InMnVF6 in P312, -1.2% uniaxial strain along [11-20] by r2SCAN → mean strain normal to the load axis 1.098 %
HgPb₄S₃Se₂ in I4/mmm, no. 139 by PET-OMat-S (machine-learned potential) → cell volume per atom 27.7 A^3/atom
C₆N₆O₃ in P2₁, no. 4, +2.25% biaxial strain parallel to (001) by rVV10 (remark: doubtful: the cell isn't fully relaxed) → calculated energy gap 2.53 eV
magnesium zirconium vanadium nitride Mg₂ZrVN₄ in P2/m, no. 10 by r2SCAN → DOS near EF (about ±0.2 eV) 0.392 states/eV per atom
tungsten gallium carbide W₃GaC₂ in P6₃/mmc, no. 194 by GAM → DOS near EF (about ±0.4 eV) 0.589 states/eV per atom
Mo₂V₂FeCoGa₂ in P-4m2, no. 115, using the Mo₂Mn₂FeCoGa₂ cell parameters by BEEF-vdW → net magnetic moment μ 0.36 μB/atom
Te₂Se in R3m, no. 160, ε_biax = +2.4% in the (0001) plane, all other strains zero by HSE06+D3 → average distance from each atom to its closest neighbor 2.887 angstrom, distance from tellurium to the closest atom in its first coordination shell 2.832 angstrom, longest Te–neighbour distance in the first coordination sphere 2.996 angstrom
IrNi5 in C2/m, +1.6% uniaxial strain along [001] by r2SCAN → net magnetic moment μ 0.78 μB/atom
gold gallium sulfide AuGaS₂ in I-42d, no. 122 by HSE06 (remark: doubtful: two programs disagree under PBEsol) → cell volume per atom 21.2 A^3/atom
PbNiC₂O₆ in R-3m, no. 166, under 7.5 GPa pressure by HSE06 (remark: doubtful: two programs disagree under PBEsol) → calculated energy gap 4.52 eV
Rb₃K₂CuAsP in R-3m, no. 166, R-3m configuration, 0% heteroatomic pairs by PET-MAD-S 1.6 (machine-learned potential) → energy relative to the R3m ordering 0.944 meV atom⁻¹
ordered Ta₀.₅Nb₀.₅N in P-3m1, no. 164, +1.5% biaxial strain parallel to (11-20) by PBEsol → cell volume per atom 10.8 A^3/atom
lanthanum copper sulfide La₂Cu₂S₅ in P4₂/m, no. 84 by PBEsol+DMFT → largest local d moment surviving at long times in the paramagnet 0.016 μ_B, maximum short-time (τ = 0) d-shell moment 0.347 μ_B, effective mass enhancement 1.002
Hf6Sn2As in P-62m by PET-MAD-S 1.6 (machine-learned potential) → formation energy from the elements -0.54 eV atom⁻¹
Ag4Pb in R-3m by MACE-MPA-0 (machine-learned potential) → modulus of rigidity (Hill average) 14.25 GPa, modulus of elasticity (Hill average) 39.34 GPa, C11 76.95 GPa, C12 46.11 GPa, C13 40.38 GPa, C33 83.07 GPa
lead mercury oxide Pb₄HgO₅ in I4/m, no. 87 by PBEsol+SOC → calculated minimum direct energy gap 0.809 eV
intermetallic FeRh₄AgGa₂ in P4/mmm, no. 123 by MACE-MPA-0 (machine-learned potential) → formation energy from the elements -0.33 eV atom⁻¹
HgB₂C₈N₈ in P-3m1, no. 164, under 1 GPa pressure by LDA (remark: doubtful) → harmonic mean of the directional hole effective masses 5.178 m_e
VMo4S4Se6 in P3m1, on the lattice of VSn4S4Se6 by LDA → DOS near EF (about ±0.4 eV) 1.147 states/eV per atom, near-EF spin polarization 17.33 %, highest spin moment of any atom 1.462 μ_B
ordered Cd₀.₅Zn₀.₅GeAs₂ in I-4, no. 82, +1.6% uniaxial deformation along [001] by HSE06 → cell volume per atom 24.2 A^3/atom
uranium vanadium carbide UVC₂ in Pnma, no. 62 by HISS → calculated energy gap 0.00 eV
Ti4RuAu in P4/mmm, +2.4% uniaxial strain along [001] by MS-PBEl → cell volume per atom 16.3 A^3/atom
scandium germanide Sc₃Ge₄ in Cmcm, no. 63 by MS-B86bl (remark: doubtful: it includes the strain energy of another functional's geometry) → formation energy from the elements -0.75 eV atom⁻¹
intermetallic Ni₂Ru₃ in Immm, no. 71 by PBEsol → DOS near EF (about ±0.2 eV) 1.341 states/eV per atom, modulus of rigidity (Hill average) 144.8 GPa, modulus of elasticity (Hill average) 373.0 GPa, VRH Poisson's ratio 0.288, polycrystalline longitudinal sound velocity 6.539 km s⁻¹, polycrystalline shear wave velocity 3.570 km s⁻¹